- Au4Si (I-42m), (110) surface, 15.9 Å film: HSE (remark: doubtful: it includes the strain energy of another functional's geometry) γ_surf 0.88 J m-2
- AlMoN₂(112̄0) surface (P3m1, no. 156), 6.0 Å film: SevenNet-l3i5 (machine-learned potential) γ_surf 1.20 J m-2